{"compound": "amorphous Ga-Zn-O with Ga:Zn = 5:1", "system": "O atom (bonded to 3 Ga; 2.84 Å from the defect) at an O vacancy holding two H (charge 0; as two H on metals; the missing O was bonded to 2 Ga and 2 Zn; nearest metals Zn at 1.8 Å, Ga at 2.0 Å, Ga at 2.1 Å, Zn at 2.3 Å and Ga at 3.3 Å)", "method": "HSE06 on r2SCAN geometries", "remark": "such values missed their lab check; a learned potential made the glass", "C_Q(¹⁷O) [MHz]": -5.38}
{"compound": "Al(C2H5)Cl2(ads) → AlCl2(ads) + C2H5(ads) on Al3Ti(110) with Al termination", "method": "harmonic transition-state theory on RPBE//rev-vdW-DF2", "log10 of the forward rate constant in s⁻¹ at 200 °C": 7.6, "log10 of the forward rate constant in s⁻¹ at 300 °C": 8.5, "log10 of the forward rate constant in s⁻¹ at 400 °C": 9.0, "log10(k_rev/s⁻¹) at 300 °C, per site at unit coverages": 9.5, "log10 γ at 300 °C, γ = reaction probability per gas-surface collision": -2.0}
{"compound": "adsorbed cyclo-CCHCHCH(O)CHCH on the (110) surface of molybdenum", "method": "RPBE//rev-vdW-DF2", "remark": "the same calculation in rev-vdW-DF2 missed its lab check", "formation energy taking H2O(g), CH4(g) and H2(g) as reference states [eV]": 7.30}
{"compound": "isolated neutral Ar–Rh atom pair", "system": "lowest-lying state found, central collision (b = 0), energy in the centre-of-mass frame", "method": "scalar-relativistic CCSD(T)", "remark": "not checked against measurements", "minimum internuclear distance at a collision energy of 1000 eV [Å]": 0.567, "minimum internuclear distance at a collision energy of 3000 eV [Å]": 0.3876}
{"compound": "HfO2 (polar orthorhombic, No. 29) doped with Al and Ta on 12.5% and 12.5% of the cation sites respectively", "system": "fully relaxed, one Hf24Al4Ta4O64 special quasirandom structure (SQS), single-domain, x_1 along the long axis and x_3 along P, with P referenced to fluorite", "method": "DFT (LDA)", "remark": "not checked against measurements", "e33 [C m⁻²]": -1.52, "e31 [C m⁻²]": -2.34, "e32 [C m⁻²]": -1.52, "e15 [C m⁻²]": -0.32, "e24 [C m⁻²]": 0.89}
{"compound": "amorphous mixed oxide of indium, gallium and zinc in the atomic proportions 1:1:2", "system": "In atom (neighbours O at 2.03, 2.13, 2.22, 2.23, 2.28 and 2.31 Å; nearest metal Zn at 3.14 Å; 4.95 Å from the defect) at an O vacancy holding one H (charge 0; as H on metal; the missing O was bonded to 3 In and 1 Zn; nearest metals Zn at 1.9 Å, In at 2.2 Å, In at 2.8 Å, In at 3.4 Å and Zn at 3.8 Å)", "method": "LAK on r2SCAN geometries", "remark": "not checked against measurements; a learned potential made the glass; the isotropic part lacks core polarization; this form is never the stable one in HSE06", "isotropic part of the ¹¹⁵In hyperfine tensor [MHz]": 35.6, "smallest-magnitude eigenvalue of the In-115 hyperfine matrix [MHz]": 33.9, "principal hyperfine parameter Aii of ¹¹⁵In (second largest in magnitude) [MHz]": 34.1, "principal ¹¹⁵In hyperfine coupling constant of greatest magnitude [MHz]": 38.8}
{"compound": "isolated neutral Sn–Lu atom pair", "system": "lowest-lying state found, unrestricted orbitals", "method": "scalar-relativistic r2SCAN", "mean-square total spin ⟨S²⟩ at a distance of 2.6 Å": 3.82}
{"compound": "ionizing electron–SnCl(NH2) collision producing SnCl + NH2⁺ + 2e in the gas phase", "method": "ωB97M-V//ωB97X-D3(BJ)", "remark": "not checked against measurements", "thermochemical threshold Eth(0 K) [eV]": 14.35}
{"compound": "surface-bound cyclo-C(CH3)(SiH)CHCHCHCH on Si-terminated, (210)-oriented HfSi (unit cell with b < c < a)", "method": "r2SCAN+rVV10//rev-vdW-DF2", "remark": "the same calculation in rev-vdW-DF2 missed its lab check", "formation energy taking CH4(g), SiH4(g) and H2(g) as reference states [eV]": 6.06}
{"compound": "am-Al2O3 with a surface F concentration of 7.2 at./nm²", "method": "PBEsol ΔSCF on r2SCAN+rVV10 geometries", "remark": "its lab check passed, but had no case like this; one small patch, and a learned potential made the glass; the surface is metastable, as it has a lower form", "O 1s binding energy (interior line, about 5 Å deep, referenced to the vacuum level, calibrated to one measured line) [eV]": 537.74}
{"compound": "anatase TiO2", "system": "(112) film at +1% biaxial strain, space group C2/c", "method": "r2SCAN+rVV10", "remark": "not checked against measurements", "E(strained) − E(stress-free) [meV per formula unit]": 5.3, "average in-plane stress (tensile positive) [GPa]": 2.4}
{"compound": "InGaZnO4 (IGZO)", "space_group": "P2/m", "system": "Hf on the Ga site (Hf_Ga), ordered cation sublattice, most stable configuration taken separately for each charge state", "method": "DFT (r2SCAN)", "remark": "not checked against measurements", "lowest of the three principal elastic dipole components, charge +1, Fermi level pinned to the VBM (positive = lattice dilation) [eV]": 8.3, "middle principal elastic dipole moment at charge +1, Fermi level at VBM (sign convention: positive expands the crystal) [eV]": 8.3, "largest elastic dipole eigenvalue at charge +1, Fermi energy at the valence-band maximum (positive if the lattice expands) [eV]": 16.4}
{"compound": "tetragonal (P42/nmc) phase of Hf0.5Zr0.5O2 doped with Ga on 12.5% of cation sites, with 3.12% of the O sites vacant for charge compensation", "system": "εxx = εyy = +2% referred to the polar phase's (001) plane, this phase's own lowest-energy orientation, one SQS realization, Hf14Zr14Ga4O62", "method": "r2SCAN+rVV10", "remark": "the tetragonal cell is distorted, and is tetragonal only on average", "volume per cation [Å³]": 34.31, "half the trace of the in-plane stress tensor (tensile positive) [GPa]": 6.3}
{"compound": "CN-precovered Rh(111) (2.0 CN per nm²) with adsorbed CH", "system": "simulation cell of 1.01 nm² in the surface plane", "method": "optB88-vdW//rev-vdW-DF2", "remark": "the same calculation in rev-vdW-DF2 missed its lab check on clean surfaces", "E_form using CH4 gas and H2 gas as references [eV]": 0.69, "E_ads − E_ads(clean surface), positive if weaker [eV]": 0.03}
{"compound": "methylated amorphous SiO2 with 2.8 × 10¹⁴ Si-CH3/cm² and 1.4 × 10¹⁴ OH/cm² (SiOCH model)", "system": "tetrakis(dimethylamido)hafnium adsorbed on a full inhibitor layer of butylphosphonic acid (bound by BuPO3H2 + OH* → PC4H10O3* + H2O; 0.7 per nm²), lateral cell area: 1.45 nm²", "method": "optB88-vdW//r2SCAN+rVV10", "remark": "not checked against measurements; one patch of a glass that a learned potential made; the slab may have a lower form", "molecular ΔE_ads (negative for binding) [eV]": -1.06}
{"compound": "LiRuIn2", "space_group": "Fm-3m", "system": "single-crystalline, specularity parameter p = 0, average over crystal orientations", "method": "r2SCAN + SOC + a Boltzmann size-effect model", "remark": "not checked against measurements; its bulk resistivity comes from a calculation that missed its lab check", "thin-film resistivity at 295 K and 5 nm thickness [μΩ-cm]": 21.3, "thin-film resistivity at 295 K and 10 nm thickness [μΩ-cm]": 16.6, "thin-film resistivity at 295 K and 20 nm thickness [μΩ-cm]": 14.1, "thin-film resistivity at 295 K and 50 nm thickness [μΩ-cm]": 12.6}
{"compound": "gas-phase reaction SrMe2 → SrMe + Me", "method": "a collision-limit estimate on CCSD(T)//PBE0-D3(BJ)", "remark": "not checked against measurements", "common logarithm of an upper bound on the high-pressure-limit rate constant in s⁻¹ at 200 °C": -5.1, "common logarithm of an upper bound on the high-pressure-limit rate constant in s⁻¹ at 300 °C": -1.4, "common logarithm of an upper bound on the high-pressure-limit rate constant in s⁻¹ at 400 °C": 1.2}
{"compound": "4H-SiC:Ge (P63mc, 1.56% of C sites, [Ge] = 7.6×10²⁰ cm⁻³)", "system": "dopants: neutral and periodic, site: quasi-cubic, neighbors: 4 Si, lattice: undoped r2SCAN, site symmetry: 3m, SOC: off", "method": "HSE06 on r2SCAN geometries", "remark": "not checked against measurements; another form is close in energy, and other methods may prefer it; the valence band edge is ill-defined", "shift of the lowest VBM sublevel (doped − undoped) [eV]": -0.179, "spectral weight w of the lowest-lying state split from the VB edge [%]": 63, "valence band edge shift due to doping (second split component from the bottom) [eV]": 0.447, "spectral weight carried by the second-lowest component of the split valence band maximum [%]": 34}
{"compound": "GaN (wurtzite), Ca content 8.33% and Ti content 8.33% of cation sites", "system": "(0001)-oriented film at -2% biaxial strain, single Ga40Ca4Ti4N48 special quasirandom structure", "method": "r2SCAN+rVV10", "remark": "not checked against measurements", "open-circuit LA velocity along c, vL^D [km s⁻¹]": 7.81}
{"compound": "amorphous mixed oxide of indium, gallium and zinc in the atomic proportions 2:1:2", "system": "O atom (of those within 4 Å) whose 1s level changes most at interstitial H (charge -1)", "method": "LAK ΔSCF on r2SCAN geometries", "remark": "not checked against measurements; a learned potential made the glass; some sites aren't minima in HSE06; some sites include a lasting rearrangement of the glass; most sites probably have a lower form", "O 1s ΔBE spread (1σ over 16 sites) [eV]": 0.34}
{"compound": "OH⁻ attack in aqueous solution that breaks the Si–Si bond of SiHF-Si on a (100)-type edge of a ten-atom silicon cage passivated with hydrogen", "system": "with 3 extra explicit water molecules and 1 M etchant, via an associative route", "method": "LC-ωPBE-D3(BJ)/SMD//B3LYP-D4", "remark": "this method missed its lab check; in ωB97M-V/SMD it lies below a neighboring minimum, so is no barrier from that side", "Gibbs free energy of the first transition state (Si-O bond formation and 2 H transfers) relative to the separated reactants at 25 °C [kJ/mol]": 41.2}
{"compound": "Ni5Al3", "space_group": "Cmmm", "system": "Ni-on-Al antisite defect (Ni_Al), Al 2b site, a < b", "method": "RPBE + defect scattering theory", "remark": "not checked against measurements", "orientationally averaged specific residual resistivity (dilute limit) [μΩ cm per at.%]": 11.6}
{"compound": "CuAl2 (copper dialuminide)", "space_group": "I4/mcm", "system": "pair of nitrogen and oxygen interstitials, θ phase, 96-atom host supercell, pair separation 2.65 Å, 2 common host neighbors, N coordinated by 4 Al and O by 4 Al", "method": "PBEsol on rescaled r2SCAN geometries", "remark": "not checked against measurements", "binding energy of the complex (positive if association is favoured) [eV]": 0.180}
{"compound": "gaseous CH3F", "system": "name: fluoromethane", "method": "ωB97M-V//ωB97X-D3(BJ)", "energy of the relaxed cation relative to the cation at the neutral geometry [eV]": -0.63}
{"compound": "the aqueous equilibrium [FeCl3(H2O)3] ⇌ [FeCl3(OH)]⁻ + 2 H2O + H⁺", "method": "r2SCAN-D4/SMD//B3LYP-D4 with 12 explicit outer waters", "remark": "the same calculation in ωB97M-V/SMD missed its lab check; the method's mean absolute error on like measurements is 2.6 log units", "acid dissociation constant (pKa) at 25 °C": 3.6}
{"compound": "low-k organosilicate glass (SiCOH) with a 1:3 CH3:Si ratio (Si30C10O55H30 supercell)", "system": "reaction Si-O + NH3 → Si-NH2 + H-O of one molecule with one Si-O bond, once the molecule has reacted with one 1.62 Å bond between the attacked Si (bonded to 4 O) and the leaving O (bonded to 2 Si, bond angle 122°), selected for its low transition state", "method": "r2SCAN+rVV10", "remark": "the glass is a bond-switching model", "Si–O distance (attacked atom to leaving atom) [Å]": 3.36, "internuclear distance r between the attacked silicon and the nitrogen of the attacking molecule [Å]": 1.71, "N(molecule)–H(transferred) distance [Å]": 1.68, "distance of the transferred hydrogen atom from the leaving oxygen atom [Å]": 0.99}
{"compound": "amorphous HfO2 with 6.7 OH per nm²", "system": "reaction [C2H5O]* + HfCp(NMe2)3 → NMe2* + [C2H5O]Hf(C5H5)(NMe2)2 (HfCp(NMe2)3 = (cyclopentadienyl)tris(dimethylamido)hafnium) at a full inhibitor layer of ethanol (bound by EtOH + OH* → C2H5O* + H2O; 5.9 per nm²), less one molecule per cell,, 1.19 nm² cell, gas at 10 Pa", "method": "transition-state theory on HSE06-D3(BJ)//r2SCAN+rVV10", "remark": "not checked against measurements; a higher saddle may lie on the way; from a constrained structure, not a true saddle; in the adsorbed product the ligand only bridges to the surface; one patch of a glass that a learned potential made; other bonds change too; the constraint may raise the top; the separated products may be too high; with estimated vibrations", "log₁₀ of the net reaction rate per surface site (s⁻¹) at 150 °C, side reactions ignored": -31.9, "log₁₀ of the net reaction rate per surface site (s⁻¹) at 250 °C, side reactions ignored": -27.2, "log₁₀ of the net reaction rate per surface site (s⁻¹) at 350 °C, side reactions ignored": -24.0}
{"compound": "Si3Ge (space group P-4m2) with substitutional P occupying 3.12% of the Ge sublattice (3.8×10²⁰ atoms/cm³)", "system": "periodically doped ordered alloy, neutral impurities, r2SCAN cell parameters from before doping", "method": "DFT (r2SCAN)", "remark": "the same calculation in HSE06 missed its lab check", "change in optical m* on switching on spin-orbit coupling for the pristine host in the rigid-band approximation (RBA) at the same n-type carrier density [%]": 0.0}
{"compound": "Al7BN8", "space_group": "Cm", "system": "Sn on Al's site, an ordered alloy, on the 4b site with 4 N neighbours at a mean 1.90 Å", "method": "hybrid DFT (HSE06)", "remark": "this method missed its lab check", "max. stable charge state q [e]": 1, "lowest stable net charge [e]": -1}
{"compound": "perovskite CaHfO3", "system": "stress-free, space group Pnma", "method": "r2SCAN+rVV10", "remark": "not checked against measurements", "mean bond distance around Ca [Å]": 2.443, "Ca effective coordination number": 6.4, "mean bond distance around Hf [Å]": 2.079, "Hf effective coordination number": 6}
{"compound": "aqueous-phase scission of the scandium–nitrogen bond in Sc(OH)2(H2O)-NHSc(OH)2(H2O) (a molecular model for ScN) by HCl", "system": "1 M pre-complexed etchant, +3 explicit H2O, new metal-ligand bond forms first", "method": "r2SCAN-D4/SMD//B3LYP-D4", "remark": "this method missed its lab check; includes the metal's uptake of water; the metal may hold too few waters; forms with a further bridge, which can be much lower, were left out", "reactant-complex free energy at 25 °C, referenced to the free reactants [kJ/mol]": -114.8, "Gibbs free energy change at 25 °C from the separated reactants to transition state 1 (Sc-Cl bond-forming step) [kJ/mol]": -71.3, "Gibbs free energy of the intermediate (bond intact, new non-water ligand on the metal) relative to the separated reactants at 25 °C [kJ/mol]": -114.2, "Gibbs free energy of TS2 (Sc–N bond cleavage with H transfer) relative to the separated reactants at 25 °C [kJ/mol]": -63.4, "Gibbs free energy of the product complex relative to the separated reactants at 25 °C [kJ/mol]": -152.6}
{"compound": "theta-tantalum nitride", "space_group": "P-6m2", "system": "Si–vacancy defect pair (Si_Ta–V_Ta), at the energy minimum of the migration path", "method": "RPBE", "remark": "not checked against measurements", "relaxation volume ΔV_rel [Å³]": -4.6, "solute local moment [Bohr magnetons]": 0.0, "ΔM_tot (defective minus pristine cell) [Bohr magnetons]": 0.0}